Relaxed structures from a DFT study of interstitial Ga near the interface of amorphous Al2O3 on amorphous InGa3Zn2O8

They can include metastable forms and reference structures, such as a clean host or a free molecule. Learned potentials proposed many of the starting structures, and made any amorphous part.

A periodic cell (Al52Ga31In10O158Zn20, charge +3), relaxed in r2SCAN:
271
Lattice="11 0 0 0 11 0 0 0 25.3497" pbc="T T T"
Ga 8.426 3.799 0.148
O 7.892 9.407 0.207
O 0.297 9.912 0.196
In 2.603 3.968 0.38
Zn 7.612 0.376 0.67
Zn 3.64 0.782 0.657
Ga 5.641 5.219 0.944
Ga 9.622 9.101 0.855
O 5.971 7.183 0.958
O 3.775 5.542 1.128
Ga 3.249 7.336 1.061
O 5.829 3.229 1.193
O 8.943 5.338 1.223
In 10.935 6.162 1.17
O 1.431 7.747 1.213
O 9.171 2.705 1.473
Zn 0.136 2.865 1.629
O 0.483 0.953 1.68
O 3.026 2.392 1.693
O 3.332 10.191 1.699
Zn 1.467 9.895 1.804
O 9.058 10.545 2.08
O 6.443 0.524 2.215
O 9.874 7.787 2.272
O 0.777 4.532 2.372
Ga 6.159 2.251 2.671
Zn 8.337 6.481 2.735
O 3.946 7.878 2.746
O 6.056 5.466 2.844
Zn 8.959 3.77 3.006
Ga 5.688 7.307 2.95
Ga 10.348 0.414 3.052
O 7.306 8.003 3.344
Ga 3.856 9.979 3.414
In 7.365 10.04 3.381
Ga 2.916 2.119 3.477
O 0.427 9.864 3.539
Ga 10.796 8.1 3.85
O 4.748 2.625 3.938
O 7.437 2.768 3.928
Zn 4.807 4.686 4.004
O 1.095 6.815 3.981
O 2.871 0.447 4.127
Ga 1.302 4.921 4.108
O 10.098 1.871 4.169
O 9.034 5.275 4.163
O 5.47 10.037 4.309
Zn 2.957 7.232 4.452
O 1.805 3.029 4.6
O 3.148 5.258 4.795
O 8.654 10.801 4.856
Ga 8.355 1.628 5.099
O 3.069 9.07 5.072
Zn 1.607 10.396 5.071
O 5.126 7.33 5.161
O 10.025 8.028 5.504
Ga 5.516 2.536 5.673
Zn 10.958 2.798 5.68
O 5.928 4.399 5.771
In 7.99 4.681 5.806
Ga 4.883 9.057 5.769
O 0.519 4.721 5.868
O 6.826 1.434 6.271
O 9.016 2.888 6.427
Zn 10.7 6.393 6.385
Zn 4.854 6.037 6.494
In 9.286 9.728 6.523
In 2.487 3.93 6.569
O 0.437 10.311 6.569
O 4.051 2.449 6.787
O 7.314 8.973 6.969
O 8.836 5.981 7.289
O 4.831 10.042 7.298
O 1.046 2.404 7.415
O 1.325 7.033 7.36
Ga 7.593 7.309 7.714
Ga 0.812 8.718 7.655
Zn 1.504 0.521 7.757
O 3.67 5.178 7.819
O 6.005 6.468 8.013
Ga 6.552 10.389 8.048
O 8.566 0.057 8.187
In 7.917 2.199 8.212
O 10.079 8.659 8.315
Ga 4.482 1.841 8.467
O 7.026 4.056 8.673
O 1.837 9.733 8.716
O 6.146 1.146 8.79
Zn 2.619 6.633 8.807
O 3.245 0.633 8.949
Ga 5.313 4.782 8.928
Ga 3.763 9.767 8.935
Ga 0.291 2.757 9.102
O 3.937 7.988 9.132
Zn 8.691 5.016 9.165
O 9.544 3.229 9.382
O 0.121 0.917 9.637
O 7.807 7.66 9.554
O 4.403 3.231 9.657
O 1.495 3.986 9.802
O 5.846 9.822 9.769
Ga 9.493 0 9.86
Ga 9.586 7.963 9.929
In 5.769 7.72 10.052
Zn 1.768 0.08 10.344
O 4.986 5.795 10.413
O 9.745 6.187 10.439
O 1.689 6.948 10.579
O 8.198 1.059 10.651
Zn 6.332 0.45 10.753
Ga 2.975 3.331 10.801
O 9.891 9.51 10.953
In 0.54 5.345 11.223
O 2.96 9.784 11.168
O 2.317 1.714 11.43
In 9.128 2.584 11.717
Ga 2.187 8.237 11.812
Zn 8.144 6.298 11.996
O 5.186 1.115 12.117
O 10.943 3.499 12.098
O 8.141 4.43 12.135
Ga 4.479 6.077 12.124
O 3.325 4.545 12.172
O 6.153 7.167 12.197
Zn 3.587 0.153 12.46
O 10.247 0.995 12.809
Ga 1.009 1.539 12.778
O 3.505 7.446 12.911
O 8.562 7.957 12.899
Ga 9.96 9.223 12.854
O 0.672 8.37 12.996
O 0.485 5.68 13.294
O 1.919 0.021 13.434
Ga 6.131 1.891 13.452
Ga 6.808 8.362 13.549
O 7.979 2.113 13.623
O 5.931 3.721 13.634
Zn 3.982 3.904 13.824
Al 7.805 4.056 13.848
O 6.609 10.149 13.752
Al 0.153 4.068 13.919
O 1.405 2.78 14.013
Al 0.683 7.092 14.277
O 9.726 10.036 14.472
Ga 9.44 0.936 14.609
O 9.502 3.971 14.59
O 7.518 5.65 14.702
Al 3.752 7.517 14.796
O 4.232 5.697 14.876
O 5.787 7.631 14.995
O 3.403 9.32 15.026
Al 2.024 10.475 15.092
O 5.522 1.399 15.162
O 2.111 6.81 15.207
Al 6.502 10.89 15.331
O 10.341 7.298 15.361
O 3.303 3.431 15.574
Al 5.891 5.797 15.557
Al 8.767 6.517 15.742
Al 1.505 2.501 15.811
O 0.842 4.314 15.779
Al 2.534 5.152 15.823
O 8.093 0.391 15.928
O 10.575 1.911 15.859
O 2.339 0.945 16.009
O 8.268 8.251 16.028
Al 9.983 9.01 15.993
O 0.734 9.649 16.008
Al 4.825 2.722 16.22
Al 9.819 3.55 16.383
O 5.861 4.156 16.443
O 5.771 9.806 16.476
Al 6.621 8.229 16.713
Al 4.104 9.374 16.676
O 9.028 5.18 16.9
O 4.102 7.644 16.92
O 8.132 2.876 16.958
O 6.753 6.396 17.112
Al 7.365 4.436 17.362
Al 8.048 1.221 17.499
O 2.661 5.321 17.561
O 2.988 10.198 17.634
O 4.379 1.968 17.692
O 1.632 2.588 17.735
Al 1.232 9.636 17.737
Al 2.767 1.025 17.907
O 10.27 9.138 18.047
Al 2.962 6.991 18.117
O 10.403 3.475 18.169
O 1.495 7.967 18.193
O 6.608 0.626 18.314
Al 1.323 4.346 18.351
O 6.944 8.557 18.43
O 1.013 0.229 18.547
O 9.461 0.829 18.483
Al 0.021 1.818 18.533
O 0.235 5.726 18.57
Al 9.571 5.065 18.931
Al 7.356 6.86 18.91
Al 10.866 7.438 18.924
O 9.106 6.88 19.027
O 7.601 4.812 19.07
Al 5.215 1.575 19.227
Al 9.561 10.251 19.329
Al 6.484 10.083 19.36
O 3.475 0.938 19.68
O 3.572 6.82 19.742
O 4.853 9.36 19.671
O 2.05 4.245 20.04
O 6.039 2.946 20.121
O 6.074 6.474 20.076
O 0.608 1.911 20.228
O 8.063 10.07 20.213
Al 1.136 0.157 20.448
Al 6.253 4.734 20.518
O 5.82 0.487 20.617
O 9.894 4.704 20.649
O 0.295 7.504 20.643
O 2.241 9.729 20.585
Al 5.026 7.847 20.654
O 10.577 10.335 20.732
Al 3.909 10.484 20.681
Al 3.064 5.524 20.806
Al 1.462 3.033 21.22
O 4.5 4.68 21.432
Al 6.669 1.847 21.462
Al 0.162 5.828 21.501
Al 1.846 8.144 21.513
O 6.356 8.569 21.676
O 8.351 2.359 21.93
O 1.908 6.261 21.901
O 3.716 8.138 21.917
Al 7.717 9.573 21.887
O 7.292 4.91 22.02
Al 8.974 4.224 22.112
O 2.834 2.448 22.234
O 1.15 0.405 22.251
O 0.581 4.009 22.35
Al 10.754 10.184 22.547
O 4.056 10.908 22.492
Al 4.254 3.416 22.651
O 9.907 6.029 22.741
O 9.225 9.074 22.689
O 5.74 2.482 22.833
O 7.223 0.096 22.858
Al 2.626 0.821 23.022
O 0.929 8.824 23.008
Al 8.56 1.363 23.407
Al 6.699 5.78 23.453
Al 9.367 7.482 23.488
Al 4.302 7.924 23.538
Al 5.504 10.791 23.555
O 5.146 6.436 23.693
O 10.071 0.505 23.824
O 9.396 3.762 23.884
Al 0.156 3.985 24.017
O 7.719 7.12 24.024
O 5.465 9.144 24.227
O 4.158 3.516 24.414
O 2.216 0.563 24.68
Al 5.812 2.626 24.741
O 2.953 8.029 24.684
O 7.634 1.959 24.82
O 6.766 4.56 24.799
Al 1.126 8.403 24.751
O 5.24 0.893 24.913
O 0.659 2.62 25.025
O 1.016 5.186 24.985
O 10.352 7.692 24.957
Al 0.487 0.777 25.132
Al 6.718 8.188 25.055

A periodic cell (Al52Ga31In10O158Zn20, charge +3), relaxed in r2SCAN:
271
Lattice="11 0 0 0 11 0 0 0 25.3497" pbc="T T T"
Ga 8.445 3.803 0.136
O 7.875 9.39 0.214
O 0.318 9.912 0.222
In 2.597 3.912 0.355
Zn 7.506 0.341 0.631
Zn 3.663 0.745 0.667
O 5.957 7.142 0.839
Ga 5.616 5.136 0.885
Ga 9.62 9.105 0.852
O 8.953 5.363 1.15
O 3.766 5.497 1.114
Ga 3.236 7.286 1.056
O 5.818 3.183 1.177
In 10.94 6.161 1.168
O 1.442 7.746 1.234
O 9.199 2.704 1.442
Zn 0.161 2.876 1.614
O 0.488 0.958 1.694
O 3.014 2.354 1.709
Zn 1.48 9.891 1.832
O 3.356 10.185 1.781
O 9.059 10.532 2.088
O 6.413 0.509 2.238
O 9.863 7.789 2.27
O 0.772 4.541 2.393
Ga 6.13 2.246 2.688
Zn 8.367 6.419 2.72
Ga 5.749 7.291 2.7
O 6.049 5.444 2.782
O 3.994 7.803 2.765
Zn 9.026 3.647 3.043
Ga 10.337 0.428 3.056
O 7.297 7.971 3.296
In 7.374 10.018 3.366
Ga 2.884 2.119 3.502
Ga 3.907 10.034 3.49
O 0.437 9.875 3.57
O 4.709 2.641 3.934
O 7.412 2.771 3.937
Ga 10.746 8.127 3.859
Zn 4.777 4.716 3.971
O 1.039 6.828 3.965
Ga 1.264 4.943 4.141
O 9.032 5.208 4.121
O 2.879 0.456 4.22
O 10.045 1.901 4.152
Zn 2.865 7.271 4.365
O 5.514 10.023 4.375
O 1.82 3.101 4.62
O 8.626 10.817 4.846
O 3.181 5.385 4.856
O 3.18 9.011 5.1
Zn 1.635 10.327 5.122
Ga 8.251 1.606 5.155
O 9.966 8.061 5.503
O 5.592 7.347 5.644
Ga 5.388 2.551 5.713
Zn 10.839 2.837 5.682
O 5.808 4.411 5.748
In 7.886 4.578 5.696
O 0.44 4.752 5.872
Ga 4.967 9.087 5.878
O 6.704 1.455 6.285
O 8.924 2.865 6.437
Zn 10.517 6.382 6.416
Zn 4.614 5.944 6.523
In 9.185 9.743 6.534
O 0.414 10.274 6.581
In 2.342 3.899 6.672
O 3.935 2.451 6.824
O 7.214 9.052 6.942
O 8.52 6.087 7.039
Ga 7.029 7.224 6.99
O 0.875 2.424 7.388
O 1.196 7.048 7.381
O 4.758 10.017 7.442
Ga 0.597 8.694 7.713
Zn 1.279 0.536 7.796
O 3.503 5.168 7.895
O 8.488 0.14 8.116
Ga 6.532 10.385 8.137
O 5.86 6.458 8.151
In 7.797 2.218 8.316
O 9.859 8.796 8.353
Ga 4.359 1.77 8.49
O 6.877 4.046 8.632
O 3.027 0.585 8.85
Zn 2.531 6.705 8.793
O 6.003 1.085 8.867
O 1.605 9.594 8.889
Ga 3.484 9.712 8.904
Ga 5.2 4.755 9.021
Ga 0.103 2.795 9.079
Zn 8.485 5.219 9.124
O 3.923 8.015 9.224
O 9.396 3.343 9.376
O 10.99 0.91 9.552
O 4.261 3.176 9.665
O 1.402 3.918 9.754
O 10.283 6.237 9.807
O 6.478 9.665 9.848
Ga 9.377 10.919 9.81
Ga 9.44 7.861 9.901
O 7.848 6.946 10.006
In 5.829 7.673 10.062
Zn 1.6 0.069 10.36
O 8.162 1.108 10.581
O 4.973 5.733 10.551
Zn 6.36 0.318 10.845
Ga 2.814 3.229 10.787
O 2.07 6.759 10.807
O 9.736 9.444 10.939
O 2.929 9.84 11.133
In 0.461 5.317 11.179
O 2.223 1.619 11.434
In 9.073 2.616 11.69
Ga 3.679 6.117 11.733
Ga 2.143 8.379 11.904
Zn 7.706 6.351 11.992
O 5.178 1.095 12.109
O 10.904 3.481 12.074
O 8.182 4.516 12.14
O 3.062 4.419 12.182
O 6.061 7.469 12.161
Zn 3.553 0.201 12.462
O 10.186 0.961 12.772
Ga 0.94 1.466 12.813
O 3.419 7.485 12.949
O 0.592 8.364 12.949
Ga 9.842 9.195 12.858
O 8.525 7.908 13.033
O 0.48 5.672 13.25
O 1.895 10.957 13.438
Ga 6.135 1.857 13.46
Ga 6.754 8.47 13.527
O 7.985 2.124 13.609
O 5.96 3.69 13.616
Zn 4.093 4.061 13.755
Al 7.804 4.084 13.831
O 6.627 10.263 13.783
Al 0.135 4.061 13.886
O 1.329 2.731 14.007
Al 0.67 7.079 14.244
O 9.728 10.047 14.481
Ga 9.414 0.941 14.607
O 9.495 3.992 14.586
O 7.49 5.647 14.721
Al 3.752 7.52 14.793
O 4.217 5.72 14.921
O 5.79 7.671 15.014
O 3.408 9.326 15.036
Al 2.026 10.469 15.115
O 5.51 1.426 15.18
O 2.091 6.816 15.194
O 10.353 7.305 15.346
Al 6.49 10.937 15.385
O 3.29 3.448 15.502
Al 5.88 5.837 15.571
Al 8.776 6.53 15.69
Al 1.499 2.513 15.791
O 0.834 4.317 15.758
Al 2.533 5.155 15.804
O 10.551 1.915 15.872
O 8.092 0.416 15.952
O 2.333 0.956 16.001
Al 9.989 9.009 15.983
O 0.733 9.649 16.024
O 8.291 8.251 16.065
Al 4.796 2.761 16.197
Al 9.819 3.574 16.371
O 5.844 4.181 16.445
O 5.768 9.823 16.504
Al 6.635 8.246 16.709
Al 4.105 9.372 16.685
O 9.031 5.214 16.893
O 4.087 7.648 16.931
O 8.133 2.909 16.962
O 6.733 6.412 17.134
Al 7.36 4.471 17.341
Al 8.056 1.259 17.509
O 2.646 5.321 17.549
O 2.984 10.211 17.631
O 4.368 1.997 17.679
O 1.628 2.595 17.724
Al 1.23 9.638 17.75
Al 2.765 1.04 17.89
Al 2.953 6.985 18.114
O 10.28 9.145 18.074
O 10.411 3.497 18.164
O 1.498 7.974 18.218
O 6.609 0.651 18.315
Al 1.313 4.353 18.341
O 6.947 8.574 18.436
O 1.011 0.237 18.549
O 9.459 0.852 18.5
Al 0.023 1.831 18.518
O 0.238 5.741 18.596
Al 9.568 5.08 18.924
Al 7.357 6.876 18.904
Al 10.86 7.454 18.939
O 7.601 4.819 19.061
O 9.104 6.889 19.055
Al 5.212 1.592 19.207
Al 6.485 10.098 19.347
Al 9.563 10.268 19.329
O 3.478 0.953 19.67
O 3.584 6.817 19.736
O 4.855 9.368 19.671
O 2.062 4.244 20.031
O 6.045 2.952 20.115
O 6.09 6.486 20.091
O 0.609 1.919 20.223
O 8.062 10.084 20.212
Al 1.131 0.168 20.444
Al 6.271 4.739 20.494
O 5.816 0.494 20.613
O 9.895 4.703 20.648
Al 5.029 7.854 20.647
O 2.24 9.741 20.589
O 0.289 7.514 20.663
O 10.573 10.347 20.74
Al 3.908 10.499 20.665
Al 3.076 5.521 20.794
Al 1.479 3.031 21.206
Al 6.675 1.849 21.439
O 4.511 4.675 21.428
Al 0.173 5.821 21.489
Al 1.849 8.145 21.506
O 6.35 8.584 21.69
O 8.359 2.336 21.921
O 1.918 6.257 21.89
O 3.713 8.136 21.913
Al 7.729 9.567 21.875
O 7.308 4.885 22.006
Al 8.983 4.185 22.092
O 2.843 2.444 22.236
O 1.148 0.413 22.257
O 0.598 4.001 22.342
Al 10.762 10.183 22.544
O 4.053 10.908 22.485
Al 4.267 3.407 22.637
O 9.236 9.066 22.686
O 5.746 2.456 22.827
O 9.955 6.008 22.77
O 7.239 0.076 22.866
Al 2.628 0.818 23.021
O 0.942 8.831 23.017
Al 8.57 1.349 23.407
Al 6.711 5.762 23.425
Al 9.398 7.471 23.474
Al 4.298 7.904 23.526
Al 5.511 10.772 23.518
O 5.16 6.422 23.664
O 10.081 0.494 23.84
O 9.405 3.726 23.867
Al 0.16 3.998 24.001
O 7.74 7.103 23.982
O 5.454 9.134 24.212
O 4.177 3.497 24.41
O 2.235 0.553 24.691
Al 5.829 2.59 24.719
O 2.958 8.006 24.692
O 7.636 1.944 24.817
O 6.77 4.533 24.776
Al 1.133 8.41 24.755
O 5.269 0.848 24.916
O 0.685 2.623 25.014
O 1.027 5.178 24.993
O 10.362 7.706 24.96
Al 6.733 8.178 24.977
Al 0.497 0.772 25.137

A periodic cell (Al52Ga31In10O158Zn20, charge +4, net moment 1 μB), relaxed in r2SCAN:
271
Lattice="11 0 0 0 11 0 0 0 25.3497" pbc="T T T"
Ga 8.471 3.803 0.106
O 7.916 9.398 0.216
O 0.345 9.937 0.223
In 2.599 3.923 0.359
Zn 7.623 0.381 0.698
Zn 3.658 0.767 0.687
O 6.003 7.121 0.848
Ga 5.632 5.128 0.892
Ga 9.652 9.117 0.875
O 8.994 5.362 1.117
O 3.783 5.501 1.122
Ga 3.252 7.288 1.076
O 5.807 3.177 1.173
In 10.974 6.174 1.192
O 1.465 7.766 1.252
O 9.191 2.696 1.416
Zn 0.16 2.899 1.597
O 0.488 0.984 1.689
O 3.005 2.37 1.715
Zn 1.492 9.931 1.844
O 3.37 10.187 1.775
O 9.075 10.556 2.087
O 6.438 0.515 2.239
O 9.88 7.799 2.288
O 0.793 4.545 2.394
Ga 6.129 2.247 2.688
Zn 8.391 6.418 2.696
Ga 5.772 7.28 2.713
O 6.067 5.433 2.789
O 4.021 7.809 2.768
Zn 9.034 3.636 3.029
Ga 10.351 0.448 3.068
O 7.321 7.972 3.293
In 7.381 10.018 3.375
Ga 2.884 2.131 3.509
Ga 3.918 10.041 3.486
O 0.442 9.893 3.574
O 4.712 2.642 3.934
O 7.416 2.782 3.927
Ga 10.762 8.137 3.876
Zn 4.777 4.715 3.964
O 1.051 6.833 3.962
O 10.05 1.932 4.139
O 9.051 5.208 4.094
O 2.881 0.46 4.207
Ga 1.277 4.948 4.15
Zn 2.877 7.279 4.363
O 5.522 10.036 4.374
O 1.826 3.109 4.633
O 8.651 10.834 4.83
O 3.191 5.394 4.852
Ga 8.255 1.619 5.145
O 3.189 9.021 5.096
Zn 1.647 10.34 5.128
O 9.989 8.073 5.523
O 5.6 7.355 5.627
Ga 5.391 2.558 5.713
Zn 10.843 2.849 5.685
O 5.816 4.416 5.741
In 7.893 4.593 5.665
O 0.452 4.763 5.882
Ga 4.975 9.095 5.872
O 6.71 1.458 6.276
O 8.926 2.883 6.422
Zn 10.532 6.387 6.43
Zn 4.624 5.946 6.504
In 9.199 9.764 6.526
O 0.422 10.291 6.582
In 2.343 3.899 6.692
O 3.943 2.457 6.829
O 7.227 9.064 6.922
O 8.526 6.095 7.024
Ga 7.037 7.236 6.969
O 0.873 2.424 7.39
O 1.203 7.071 7.388
O 4.769 10.03 7.435
Ga 0.602 8.716 7.715
Zn 1.293 0.543 7.808
O 3.518 5.182 7.889
O 8.498 0.159 8.094
O 5.87 6.477 8.138
Ga 6.549 10.393 8.124
In 7.801 2.226 8.287
O 9.868 8.857 8.382
Ga 4.379 1.778 8.493
O 6.882 4.053 8.616
Zn 2.563 6.735 8.773
O 3.046 0.603 8.875
O 6.021 1.087 8.867
O 1.624 9.618 8.881
Ga 3.498 9.733 8.887
Ga 5.21 4.767 9.004
Ga 0.103 2.791 9.085
Zn 8.49 5.221 9.087
O 3.938 8.043 9.24
O 9.39 3.336 9.367
O 0.001 0.908 9.565
O 4.283 3.187 9.664
O 1.424 3.916 9.726
O 10.299 6.246 9.756
O 6.52 9.659 9.83
Ga 9.394 10.89 9.781
Ga 9.444 7.861 9.892
O 7.862 6.931 10.011
In 5.849 7.679 10.047
Zn 1.613 0.088 10.379
O 4.99 5.74 10.537
O 8.182 1.064 10.587
Zn 6.376 0.3 10.842
Ga 2.833 3.24 10.775
O 2.096 6.776 10.797
O 9.743 9.429 10.951
In 0.502 5.348 11.115
O 2.919 9.853 11.159
O 2.232 1.649 11.465
In 9.046 2.602 11.657
Ga 3.709 6.128 11.728
Ga 2.155 8.378 11.91
O 10.884 3.503 11.972
Zn 7.699 6.328 11.98
O 5.191 1.083 12.102
O 3.065 4.434 12.171
O 8.188 4.5 12.164
O 6.059 7.458 12.154
Zn 3.563 0.202 12.47
O 10.205 1.044 12.814
Ga 9.838 9.152 12.848
Ga 0.97 1.504 12.854
O 3.418 7.471 12.964
O 8.527 7.866 13.049
O 0.606 8.356 12.96
O 0.467 5.667 13.223
Ga 6.13 1.858 13.455
Ga 6.756 8.451 13.523
O 1.899 10.996 13.459
O 7.978 2.131 13.622
O 5.947 3.688 13.628
Al 0.026 4.05 13.702
Zn 4.081 4.074 13.752
Al 7.797 4.064 13.847
O 6.639 10.243 13.781
O 1.253 2.83 14.051
Al 0.681 7.058 14.234
O 9.732 10.044 14.45
Ga 9.422 0.948 14.609
O 9.518 4.008 14.6
O 7.496 5.617 14.748
Al 3.749 7.502 14.806
O 4.224 5.709 14.944
O 5.806 7.656 15.019
O 3.392 9.319 15.023
Al 2.013 10.465 15.119
O 5.514 1.412 15.173
O 2.085 6.771 15.201
O 10.365 7.291 15.34
Al 6.507 10.929 15.375
O 3.279 3.438 15.501
Al 5.885 5.821 15.584
Al 8.791 6.51 15.683
Al 1.457 2.503 15.83
Al 2.55 5.132 15.842
O 10.555 1.904 15.899
Al 9.983 9.002 15.937
O 8.108 0.4 15.954
O 2.318 0.951 15.999
O 0.718 9.641 16.032
O 0.848 4.286 16.085
O 8.305 8.233 16.065
Al 4.797 2.75 16.182
Al 9.878 3.59 16.392
O 5.851 4.163 16.46
O 5.78 9.821 16.502
Al 6.643 8.235 16.7
Al 4.111 9.386 16.658
O 9.058 5.22 16.918
O 4.091 7.661 16.9
O 8.165 2.904 16.955
O 6.74 6.399 17.15
Al 7.381 4.455 17.335
Al 8.078 1.254 17.506
O 2.694 5.334 17.582
O 2.979 10.193 17.624
O 4.368 1.973 17.659
O 1.62 2.522 17.774
Al 1.224 9.622 17.753
Al 2.764 1.022 17.891
Al 2.982 7.003 18.096
O 10.279 9.106 18.099
O 10.397 3.475 18.227
Al 1.279 4.332 18.214
O 1.496 7.95 18.229
O 6.629 0.647 18.323
O 6.972 8.564 18.428
O 9.463 0.827 18.522
O 1.002 0.192 18.588
Al 0.027 1.806 18.559
O 0.239 5.714 18.705
Al 7.361 6.865 18.903
Al 10.841 7.435 18.871
Al 9.555 5.031 18.981
O 7.615 4.786 19.068
O 9.113 6.865 19.123
Al 5.212 1.582 19.18
Al 6.5 10.082 19.333
Al 9.566 10.244 19.347
O 3.482 0.944 19.659
O 3.641 6.83 19.7
O 4.879 9.345 19.688
O 2.066 4.193 19.957
O 6.033 2.929 20.115
O 6.107 6.461 20.092
O 8.062 10.065 20.235
O 0.588 1.879 20.274
Al 1.143 0.135 20.463
Al 6.257 4.718 20.484
O 5.784 0.467 20.604
Al 3.086 5.477 20.64
O 2.292 9.738 20.608
O 9.833 4.642 20.733
O 0.284 7.518 20.679
Al 5.043 7.827 20.657
Al 3.968 10.523 20.669
O 10.605 10.256 20.751
Al 1.53 3.009 21.171
Al 6.62 1.807 21.44
O 4.473 4.666 21.397
Al 0.133 5.688 21.529
O 1.849 6.332 21.634
Al 1.931 8.229 21.569
O 6.358 8.518 21.716
O 8.321 2.228 21.905
O 3.731 8.076 21.95
Al 7.724 9.516 21.891
O 7.279 4.834 22.009
Al 8.859 3.987 22.063
O 2.871 2.405 22.208
O 1.16 0.371 22.275
O 0.74 4.057 22.33
O 4.066 10.872 22.505
Al 4.261 3.409 22.636
Al 10.767 10.169 22.574
O 9.251 9.042 22.691
O 5.741 2.457 22.825
O 7.211 0.017 22.878
O 10.13 6.058 22.887
Al 2.643 0.803 23.029
O 0.966 8.816 23.034
Al 8.528 1.251 23.411
Al 6.731 5.744 23.438
Al 9.434 7.473 23.527
Al 4.34 7.864 23.56
Al 5.502 10.737 23.572
O 5.165 6.364 23.67
O 10.072 0.469 23.834
O 9.405 3.728 23.797
Al 0.157 4.077 23.967
O 7.764 7.086 23.985
O 5.479 9.097 24.244
O 4.171 3.502 24.404
O 2.237 0.594 24.698
Al 5.821 2.578 24.725
O 2.976 7.984 24.696
O 7.638 1.921 24.802
O 6.794 4.513 24.779
Al 1.157 8.418 24.791
O 5.242 0.854 24.917
O 0.649 2.663 24.983
O 1.057 5.21 24.992
O 10.383 7.737 25.005
Al 6.784 8.173 25.009
Al 0.5 0.804 25.135
